First-principles data

r2SCAN+rVV10 gives antipolar orthorhombic (Pbca) Hf0.5Zr0.5O2 with Sc on 6.25% of the cation sites and F on 3.12% of the anion sites (stress-free, one quasi-random Hf15Zr15Sc2O62F2 cell) a volume per cation site of 33.26 Å³.
r2SCAN+rVV10 gives polar orthorhombic (Pca21) ZrO2 with Ce on 6.25% of the cation sites ((111) film at -3% biaxial strain, one quasi-random Zr30Ce2O64 cell, lowest unconstrained path found for polarization reversal in 32 formula units) a volume per cation site (at the transition state) of 33.61 Å³ and a calculated band gap (at the transition state) of 2.46 eV.
r2SCAN+rVV10 gives Hf₀.₅Zr₀.₅O₂ (Pca2₁) doped with Ce at 6.25% of the cation sublattice ((001) film, -2% biaxial strain, Hf₁₅Zr₁₅Ce₂O₆₄ SQS cell, homogeneous polarization switching via the tetragonal phase) a volume per cation site (at the transition state) of 33.10 Å³ and a calculated band gap (at the transition state) of 2.65 eV.
r2SCAN+rVV10 gives wurtzite GaN with Gd on 8.33% of the cation sites ((0001) film at 0% biaxial strain, one quasi-random Ga44Gd4N48 cell, uniform polarization reversal through the layered hexagonal structure) (remark: 4f levels left out) a volume per cation site (at the transition state) of 23.33 Å³, a c/a ratio (at the transition state) of 1.591 and a calculated band gap (at the transition state) of 2.23 eV.
r2SCAN+rVV10 predicts that antipolar orthorhombic (Pbca) HfO2 with Ca on 6.25% of the cation sites and Mo on 6.25% of the cation sites (stress-free, one quasi-random Hf28Ca2Mo2O64 cell) has a volume per cation site of 33.00 Å³.
r2SCAN+rVV10 predicts that ZrO₂ (Pca2₁) doped with Ti at 6.25% of the cation sublattice (Zr₃₀Ti₂O₆₄ SQS (one configuration), (001) film strained biaxially by -1%, collective polarization reversal with role reversal of polar and spacer layers) has a volume per cation site (at the transition state) of 33.22 Å³ and a calculated band gap (at the transition state) of 3.55 eV.
r2SCAN+rVV10 predicts that anion-doped polar o-ZrO₂ with 3.12% of the anion sites occupied by N and 1.56% of the O sites vacant as charge compensation ((001)-oriented film, +2% biaxial strain, Zr₃₂O₆₁N₂ supercell) has a volume per cation site of 34.98 Å³, a mean polar displacement of the anions from their fluorite sites of 0.252 Å and a mean in-plane stress (positive if tensile) of 8.1 GPa.
r2SCAN+rVV10 gives wz-AlN:Zn,Si with 8.33% Zn and 8.33% Si as percentages of all cation sites ((0001) film, +3% epitaxial strain, one Al₄₀Zn₄Si₄N₄₈ SQS supercell) a volume per cation site of 21.63 Å³, a c/a ratio of 1.533, a mean internal parameter u of 0.3890 and a mean in-plane stress (positive if tensile) of 12.5 GPa.
r2SCAN+rVV10 gives Gd,Sc-codoped polar orthorhombic (Pca2_1) HfO₂ with Gd on 3.12% and Sc on 3.12% of the cation sites and compensating vacancies on 1.56% of the O sites (zero stress, single Hf₃₀GdScO₆₃ SQS, lowest-energy unconstrained switching path found, 32 f.u. reversed) (remark: 4f levels left out) a volume per cation site (at the transition state) of 33.09 Å³ and a calculated band gap (at the transition state) of 3.85 eV.
r2SCAN+rVV10 gives Sc-doped m-HfO₂ (P21/c), 6.25 cat% Sc, with 1.56% compensating O vacancies (film constrained in plane to the (111) net of the polar phase, biaxially strained by +3%, own lowest-energy orientation, alloy modeled by one Hf₃₀Sc₂O₆₃ SQS) a volume per cation site of 33.60 Å³ and a mean in-plane stress (positive if tensile) of 0.2 GPa.
r2SCAN+rVV10 predicts that polar o-phase (Pca21) ZrO₂ containing uncompensated O vacancies at a site concentration of 4.69% (Zr₃₂O₆₁ periodic cell, no epitaxial constraint, relaxed lattice) has a volume per cation site of 33.70 Å³ and a mean polar displacement of the anions from their fluorite sites of 0.317 Å.
r2SCAN+rVV10 gives B3 (zinc blende) Zn₀.₆₇Mg₀.₃₃O containing 4.17 at.% substitutional Na (cation-site basis) and 2.08% compensating V_O (O-site basis) (fully relaxed, single Zn₃₀Mg₁₆Na₂O₄₇ SQS) a volume per cation site of 23.77 Å³.
r2SCAN+rVV10 predicts that antipolar o-ZrO₂ (Pbca) with 6.25% Gd cation substitution compensated by 1.56% vacancies on the O sublattice (film constrained in plane to the (001) net of the polar phase, biaxially strained by -2%, own lowest-energy orientation, alloy modeled by one Zr₃₀Gd₂O₆₃ SQS) has a volume per cation site of 34.08 Å³ and a mean in-plane stress (positive if tensile) of -0.1 GPa.
r2SCAN+rVV10 gives the polar Pca2₁ phase of Hf₀.₅Zr₀.₅O₂ with 6.25 cat.% La and compensating vacancies on 1.56% of O sites (ε = 0% (biaxial), (001) film, Hf₁₅Zr₁₅La₂O₆₃ SQS supercell, uniform P reversal, oxygen moving across the cation planes via a Pbcm structure) a volume per cation site (at the transition state) of 33.54 Å³ and a calculated band gap (at the transition state) of 4.01 eV.
r2SCAN+rVV10 gives wurtzite AlN with 8.33% B on the cation sublattice, the B atoms filling neighboring basal planes in turn (stress-free conditions, Al₄₄B₄N₄₈ computational cell, 48 formula units reversing polarization by the lowest-barrier unconstrained path located) a volume per cation site (at the transition state) of 20.60 Å³, a c/a ratio (at the transition state) of 1.617 and a calculated band gap (at the transition state) of 4.11 eV.
r2SCAN+rVV10 gives wz-AlN:Mg,Mo with 25% Mg and 8.33% Mo as percentages of all cation sites (zero stress, single Al₃₂Mg₁₂Mo₄N₄₈ SQS, lowest-energy unconstrained switching path found, 48 f.u. reversed) a volume per cation site (at the transition state) of 22.78 Å³, a c/a ratio (at the transition state) of 1.576 and a calculated band gap (at the transition state) of 0.32 eV.
r2SCAN+rVV10 gives Al-doped t-HfO₂ (P42/nmc) with 6.25% cation substitution, 1.56% charge-compensating and 1.56% uncompensated O vacancies per O site (fully relaxed, single Hf₃₀Al₂O₆₂ SQS) (remark: the tetragonal cell is distorted, and is tetragonal only on average) a volume per cation site of 32.77 Å³.
r2SCAN+rVV10 gives wurtzite Al₀.₆₇Sc₀.₃₃N with 8.33% of the anions replaced by P (stress-free, one Al₃₂Sc₁₆P₄N₄₄ SQS, homogeneous ferroelectric reversal along the path through the layered-hexagonal nonpolar reference) a volume per cation site (at the transition state) of 23.14 Å³, a c/a ratio (at the transition state) of 1.274 and a calculated band gap (at the transition state) of 1.27 eV.
r2SCAN+rVV10 predicts that the polar Pca2₁ phase of Hf₀.₅Zr₀.₅O₂ with 3.12 cat.% Sr and compensating vacancies on 1.56% of O sites (at zero stress, one Zr₁₆Hf₁₅SrO₆₃ SQS realization, spatially uniform switching, roles of polar and spacer layers exchanged) has a volume per cation site (at the transition state) of 33.86 Å³ and a calculated band gap (at the transition state) of 4.30 eV.
r2SCAN+rVV10 predicts that polar orthorhombic (Pca21) HfO2 (clamped to the polar phase's (011) plane at +2% biaxial strain, in its own lowest orientation) has a volume per cation site of 33.91 Å³ and a mean in-plane stress (positive if tensile) of 7.2 GPa.
r2SCAN+rVV10 predicts that charge-compensated Ba-doped tetragonal HfO₂ (P42/nmc) with Ba on 3.12% of cation sites and vacancies on 1.56% of O sites (film constrained in plane to the (111) net of the polar phase, biaxially strained by +1%, own lowest-energy orientation, alloy modeled by one Hf₃₁BaO₆₃ SQS) (remark: the tetragonal cell is distorted, and is tetragonal only on average) has a volume per cation site of 33.50 Å³ and a mean in-plane stress (positive if tensile) of 2.3 GPa.
r2SCAN+rVV10 gives the polar Pca2₁ phase of Hf₀.₅Zr₀.₅O₂ with 12.5 cat.% Gd and 12.5 cat.% Nb (zero stress, one Hf₁₂Zr₁₂Gd₄Nb₄O₆₄ SQS supercell, coherent switching, oxygen moving across the cation planes, Pbcm pathway) (remark: 4f levels left out) a volume per cation site (at the transition state) of 33.40 Å³ and a calculated band gap (at the transition state) of 3.45 eV.
r2SCAN+rVV10 predicts that Ga/V co-doped tetragonal Hf₀.₅Zr₀.₅O₂ (P42/nmc) with 9.38% Ga and 9.38% V on the cation sites (fully relaxed, single Hf₁₃Zr₁₃Ga₃V₃O₆₄ SQS) (remark: the tetragonal cell is distorted, and is tetragonal only on average) has a volume per cation site of 33.30 Å³.
r2SCAN+rVV10 predicts that ZnO, layered hexagonal, buckling suppressed by constraint, Mg dopant on 50% of cation sites (epitaxial constraint: wurtzite-phase (0001), biaxial strain -3%, single quasirandom configuration, Zn₂₄Mg₂₄O₄₈) has a volume per cation site of 22.22 Å³, a c/a ratio of 1.642 and a mean in-plane stress (positive if tensile) of -23.3 GPa.
r2SCAN+rVV10 predicts that wurtzite AlN:Zr with 6.25% cation-site substitution and 2.08% of cation sites vacant for charge compensation (stress-free, one Al₄₄Zr₃N₄₈ SQS, homogeneous ferroelectric reversal along the path through the layered-hexagonal nonpolar reference) has a volume per cation site (at the transition state) of 20.19 Å³, a c/a ratio (at the transition state) of 1.298 and a calculated band gap (at the transition state) of 3.17 eV.
r2SCAN+rVV10 predicts that polar ZrO₂ (Pca2_1, No. 29) with 12.5% overall cation-site La occupancy built up by successively filling adjacent cation layers parallel to the bc plane and 3.12% of the O positions left empty to compensate (stress-free conditions, Zr₂₈La₄O₆₂ computational cell, 32 formula units reversing polarization by the lowest-barrier unconstrained path located) (remark: a more distorted form of the stress-free polar phase is lower) has a volume per cation site (at the transition state) of 35.32 Å³ and a calculated band gap (at the transition state) of 3.52 eV.
r2SCAN+rVV10 predicts that Mo-doped polar orthorhombic (Pca2_1) Hf₀.₅Zr₀.₅O₂ with Mo on 12.5% of the cation sites and compensating vacancies on 6.25% of the cation sites (zero stress, single Zr₁₄Hf₁₂Mo₄O₆₄ SQS, lowest-energy unconstrained switching path found, 32 f.u. reversed) has a volume per cation site (at the transition state) of 33.78 Å³ and a calculated band gap (at the transition state) of 2.19 eV.
r2SCAN+rVV10 gives wurtzite GaN with Gd on 4.17% of the cation sites (stress-free, one quasi-random Ga46Gd2N48 cell, lowest unconstrained path found for polarization reversal in 48 formula units) (remark: 4f levels left out) a volume per cation site (at the transition state) of 23.75 Å³, a c/a ratio (at the transition state) of 1.654 and a calculated band gap (at the transition state) of 2.15 eV.
r2SCAN+rVV10 predicts that La,Ti-codoped polar orthorhombic (Pca2_1) ZrO₂ with La on 12.5% and Ti on 6.25% of the cation sites and compensating vacancies on 3.12% of the O sites (fully relaxed, single Zr₂₆La₄Ti₂O₆₂ SQS) (remark: the polar phase is strongly distorted) has a volume per cation site of 34.91 Å³ and a mean polar displacement of the anions from their fluorite sites of 0.170 Å.
r2SCAN+rVV10 predicts that wz-AlN:Zn,Ta with 25% Zn and 12.5% Ta as percentages of all cation sites (stress-free, one Al₃₀Zn₁₂Ta₆N₄₈ SQS, homogeneous ferroelectric reversal along the path through the layered-hexagonal nonpolar reference) has a volume per cation site (at the transition state) of 21.17 Å³, a c/a ratio (at the transition state) of 1.294 and a calculated band gap (at the transition state) of 1.03 eV.
r2SCAN+rVV10 predicts that the antipolar Pbca phase of ZrO₂ with Y and Ta substituted on 6.25% and 6.25% of the cation sites, respectively (film constrained in plane to the (001) net of the polar phase, biaxially strained by -2%, own lowest-energy orientation, alloy modeled by one Zr₂₈Y₂Ta₂O₆₄ SQS) has a volume per cation site of 33.80 Å³ and a mean in-plane stress (positive if tensile) of 0.4 GPa.
r2SCAN+rVV10 gives NaCl-type Al₀.₆₇Sc₀.₃₃N with Lu substituting 12.5% of the cations (fully relaxed, single Al₂₆Sc₁₆Lu₆N₄₈ SQS) a volume per cation site of 20.09 Å³.